compound	system	method	remark	result
bare α-Al2O3(0001)	surface O atom (bonded to 3 Al, and to Si of the adsorbate; 0.1 Å above the adsorbate-free surface's top heavy atom) beside the adsorbed product of the step SiMe3Cl → SiMe3* + Cl*, coverage 0.73 per nm²	HSE06 ΔSCF on r2SCAN+rVV10 geometries	its lab check passed, but had no case like this; the product may have lower forms	O 1s core ionization energy (relative to the vacuum level of the surface with no adsorbate, calibrated using one experimental peak) 536.74 eV; binding energy offset of the oxygen 1s photoemission peak from the substrate's own peak 1.50 eV
hydroxylated monoclinic HfO2(-111), with 2.3 terminal OH and 2.3 bridging OH per nm²	surface O atom (bonded to 2 H and Hf; donating an H bond to O; 0.1 Å above the adsorbate-free surface's top heavy atom) beside intact adsorbed HfBr4, coverage 0.76 per nm²	r2SCAN ΔSCF on r2SCAN+rVV10 geometries	its lab check passed, but had no case like this; at best metastable, as a reacted form is lower; a bond of the surface opens	O 1s core ionization energy (relative to the vacuum level of the surface with no adsorbate, calibrated using one experimental peak) 538.84 eV; binding energy offset of the oxygen 1s photoemission peak from the substrate's own peak 3.64 eV; initial-state part of BE(O 1s) − BE(substrate O 1s) 1.78 eV; final-state contribution to the O 1s core-level shift relative to the substrate peak 1.86 eV
fluorinated (111) face of bixbyite-structured In$_{2}$O$_{3}$ carrying 10.1 fluorine atoms per square nanometer	-	r2SCAN ΔSCF on r2SCAN+rVV10 geometries	its lab check passed, but had no case like this; one of several forms of this termination	binding energy E$_{b}$ of the 1s level of interior oxygen approximately 5 Å deep (with respect to the vacuum level, aligned to one measured peak) 536.09 eV
(2×2)-O/Ru(0001) (0.25 ML, hcp hollow)	surface O atom (bonded to 3 Ru, and to Mo of the adsorbate; 0.4 Å above the adsorbate-free surface's top heavy atom) beside the adsorbed product of the step MoO2Cl2 → MoO2Cl* + Cl*, adsorbed at an areal density of 0.99/nm²	r2SCAN ΔSCF on r2SCAN+rVV10 geometries	its lab check passed, but had no case like this; the product may have lower forms	O 1s binding energy (referenced to the Fermi level, calibrated to one measured line) 530.44 eV
clean Ir(111)	O atom (in C6H5CoO; bonded to C) of the adsorbed product of the step CoCp(CO)2 → Co(C5H5)(CO)* + CO*, adsorbed at an areal density of 0.98/nm²	RPBE ΔSCF on r2SCAN+rVV10 geometries	its lab check passed, but had no case like this; the product may have lower forms	O 1s binding energy (referenced to the Fermi level, calibrated to one measured line) 530.92 eV
fluorinated wurtzite ZnO(10-10), with 11.9 F per nm²	surface O atom (bonded to 4 Zn; 2.6 Å below the surface's top heavy atom; one of 4 alike)	HSE06 ΔSCF on r2SCAN+rVV10 geometries	its lab check passed, but had no case like this; the surface is metastable, as it has a lower form	O 1s core ionization energy (vacuum-level reference, calibrated using one measured peak) 537.03 eV; binding energy offset of the oxygen 1s photoemission peak from the substrate's own peak -0.21 eV
amorphous SiO2 with 4.1 Si-CH3 per nm²	O atom (in OH; bonded to H, and to C of the surface; accepting an H bond from O, donating an H bond to O) of reacted H2O2 (split into OH (on Si) and CH4O (with CH3 from the slab, with no bond to the surface)), coverage 0.69 per nm²	PBEsol ΔSCF on r2SCAN+rVV10 geometries	its lab check passed, but had no case like this; one small patch, and a learned potential made the glass; other products may be lower	O 1s core ionization energy (relative to the vacuum level of the surface with no adsorbate, calibrated using one experimental peak) 538.18 eV; binding energy offset of the oxygen 1s photoemission peak from the substrate's own peak 0.88 eV
($\bar{1}$11)-oriented monoclinic ZrO$_{2}$ after surface hydroxylation (4.5 × 10¹⁴ OH/cm² in bridging sites)	O atom (in C5HF6O2; bonded to C, and to Zr of the surface; one of 2 alike) of reacted hexafluoroacetylacetone (enol) (split into C5HF6O2 (on Zr) and H (on O)), adsorbed at an areal density of 0.75/nm²	PBEsol ΔSCF on r2SCAN+rVV10 geometries	its lab check passed, but had no case like this; other products may be lower; less sure, as electrons probably drifted into a level that the hole pulls down	O 1s core ionization energy (relative to the vacuum level of the surface with no adsorbate, calibrated using one experimental peak) 536.97 eV; binding energy offset of the oxygen 1s photoemission peak from the substrate's own peak 2.14 eV
bare RuAl(110) surface	O atom (in CO; bonded to C) of reacted Cr(CO)6 (split into C5CrO5 (on Al and Ru) and CO (on Al and Ru)), adsorbed at an areal density of 1.00/nm²	RPBE ΔSCF on r2SCAN+rVV10 geometries	its lab check passed, but had no case like this; other products may be lower	O 1s binding energy (referenced to the Fermi level, calibrated to one measured line) 530.73 eV
a-InGaZnO$_{4}$ (6.9 OH/nm²)	O atom (in CH3O; bonded to C, and to Ga of the surface; accepting an H bond from O) of reacted MeOH (split into CH3O (on Ga) and H (on O)), adsorbed at an areal density of 0.86/nm²	HSE06 ΔSCF on r2SCAN+rVV10 geometries	its lab check passed, but had no case like this; one small patch, and a learned potential made the glass; the surface is metastable, as it has a lower form; other products may be lower	O 1s core ionization energy (relative to the vacuum level of the surface with no adsorbate, calibrated using one experimental peak) 536.00 eV; binding energy offset of the oxygen 1s photoemission peak from the substrate's own peak 1.46 eV
amorphous HfO$_{2}$ film with TiN(001) top and bottom electrodes and 5.2 × 10¹⁴ cm⁻² of extra oxygen	O atom (bonded to 3 Hf at 2.03 to 2.16 Å; 2.2 Å from the defect's centre; 4.1 Å into the amorphous HfO2 from the electrode's outer plane) at an O vacancy (4.2 Å into the amorphous HfO2 from the electrode's outer plane) in a stack	r2SCAN ΔSCF	atoms' shifts narrowly missed their lab check; one small model of the interface; the stack has a lower, rebuilt form; includes a wider rearrangement of the stack; the oxide's binding energies are probably too high	O 1s binding energy relative to the Fermi level, calibrated to one measured line 530.56 eV
gaseous tris(acetylacetonato)aluminium (Al(acac)3)	O atom (bonded to C and Al; one of 6 alike), isolated molecule	r2SCAN ΔSCF on r2SCAN+rVV10 geometries	its lab check passed, but lacked some of these elements	O 1s core ionization energy (vacuum-level reference, calibrated using one measured peak) 536.81 eV; O 1s core-level shift with respect to O bound to 2 H atoms in gaseous H$_{2}$O -3.09 eV; O 1s binding-energy shift excluding final-state relaxation, relative to O coordinated to 2 H in gaseous H$_{2}$O -0.65 eV; electronic relaxation part of the oxygen 1s XPS shift, referenced to O attached to 2 H in H$_{2}$O vapour -2.44 eV
Mo(110)–amorphous SiO$_{2}$–Mo(110) junction with O added at an areal density of 1.8 nm⁻²	O atom (bonded to 1 Si at 1.65 Å and 3 Mo at 2.17 to 2.44 Å; 1.5 Å into the amorphous SiO2 from the electrode's outer plane) in a stack	r2SCAN ΔSCF	atoms' shifts narrowly missed their lab check; one small model of the interface; the stack has a lower, rebuilt form; the oxide's binding energies are probably too high	O 1s binding energy relative to the Fermi level, calibrated to one measured line 531.65 eV
W(001)/o-Hf$_{0.5}$Zr$_{0.5}$O$_{2}$/W(001) capacitor	O atom (bonded to 2 Hf at 2.03 to 2.29 Å and 1 Zr at 2.07 Å; 4.4 Å into the orthorhombic Hf0.5Zr0.5O2 from the electrode's outer plane that the polarization points away from) in a stack	r2SCAN ΔSCF	atoms' shifts narrowly missed their lab check; one small model of the interface; the oxide's binding energies are probably too high	O 1s binding energy relative to the Fermi level, calibrated to one measured line 530.82 eV
Si0.5Ge0.5(100)-(2×1), with one H on each dimer atom	O atom (bonded to 2 Si of the surface) of reacted MoO2Cl2 (split into Cl2HMoO (with H from the slab, on Ge) and O (on Si)), coverage 0.82 per nm²	HSE06 ΔSCF on r2SCAN+rVV10 geometries	its lab check passed, but had no case like this; one random arrangement of the alloy; other products may be lower	O 1s core ionization energy (relative to the vacuum level of the surface with no adsorbate, calibrated using one experimental peak) 535.65 eV
amorphous HfO$_{2}$ film with Ti$_{3}$AlC(001) top and bottom electrodes	O atom (bonded to 4 Hf at 2.01 to 2.48 Å; 4.2 Å into the amorphous HfO2 from the electrode's outer plane) in a stack	r2SCAN ΔSCF	atoms' shifts narrowly missed their lab check; one small model of the interface; the stack's own moments are left out; the oxide's binding energies are probably too high	O 1s binding energy relative to the Fermi level, calibrated to one measured line 531.59 eV
Mo(110) with half a monolayer of O adsorbed at three-fold hollows in a (2×1) pattern	O atom (in C8H10O2Ru; bonded to C, and to 2 Mo of the surface) of reacted tricarbonyl(2,3-dimethylbutadiene)ruthenium (split into C8H10O2Ru (on Mo and O) and CO (on Mo)), adsorbed at an areal density of 0.89/nm²	r2SCAN ΔSCF on r2SCAN+rVV10 geometries	its lab check passed, but had no case like this; other products may be lower	O 1s binding energy (referenced to the Fermi level, calibrated to one measured line) 531.66 eV
TiO$_{2}$(001) (anatase, hydroxylated, terminal OH at 4.7 nm⁻²)	surface O atom (bonded to 3 Ti; 3.5 Å below the surface's top heavy atom)	r2SCAN ΔSCF on r2SCAN+rVV10 geometries	the real surface's full reconstruction is left out	O 1s core ionization energy (vacuum-level reference, calibrated using one measured peak) 535.63 eV
silicon (100) surface in the 2×1 reconstruction with one fluorine atom bonded to each dimer atom	O atom (bonded to Mo) of intact adsorbed MoO2Cl2, adsorbed at an areal density of 0.85/nm²	HSE06 ΔSCF on r2SCAN+rVV10 geometries	its lab check passed, but had no case like this; a bond of the surface opens; less sure, as electrons probably drifted into a level that the hole pulls down	O 1s core ionization energy (relative to the vacuum level of the surface with no adsorbate, calibrated using one experimental peak) 537.13 eV
gaseous 1-dimethylamino-2-methyl-2-propanol (Hdmamp)	O atom (bonded to H and C), isolated, in vacuum	HSE06 ΔSCF on r2SCAN+rVV10 geometries	-	O 1s core ionization energy (vacuum-level reference, calibrated using one measured peak) 537.72 eV; O 1s core-level shift with respect to O bound to 2 H atoms in gaseous H$_{2}$O -2.18 eV
bare C54-TiSi2(001)	O atom (bonded to H and O, and to Ti of the surface) of intact adsorbed H2O2, coverage 0.64 per nm²	PBEsol ΔSCF on r2SCAN+rVV10 geometries	its lab check passed, but had no case like this; the thin slab distorts; the surface is metastable, as it has a lower form; at best metastable, as a reacted form is lower	O 1s binding energy (referenced to the Fermi level, calibrated to one measured line) 533.14 eV
clean Cu(111)	O atom (bonded to Ru) of intact adsorbed RuO4, adsorbed at an areal density of 1.14/nm²	PBEsol ΔSCF on r2SCAN+rVV10 geometries	its lab check passed, but had no case like this; a charge-transfer final state, so the main line may lie higher	O 1s binding energy (referenced to the Fermi level, calibrated to one measured line) 529.83 eV
gaseous (hexafluoroacetylacetonato)(vinyltrimethylsilane)copper (Cu(hfac)(vtms))	O atom (bonded to C and Cu; one of 2 alike), isolated molecule	r2SCAN ΔSCF on r2SCAN+rVV10 geometries	its lab check passed, but lacked some of these elements	O 1s core ionization energy (vacuum-level reference, calibrated using one measured peak) 538.16 eV; O 1s core-level shift with respect to O bound to 2 H atoms in gaseous H$_{2}$O -1.74 eV; O 1s binding-energy shift excluding final-state relaxation, relative to O coordinated to 2 H in gaseous H$_{2}$O 0.97 eV; electronic relaxation part of the oxygen 1s XPS shift, referenced to O attached to 2 H in H$_{2}$O vapour -2.71 eV
Al-doped HfO$_{2}$/SiO$_{2}$/Si(001)	mean line of the regular O atoms inside the amorphous SiO2 on the channel's upper face in a stack	r2SCAN ΔSCF on HSE06 geometries	one small model of the interface	O 1s core-level binding energy referenced to the Si VBM, calibrated against one measured line 532.21 eV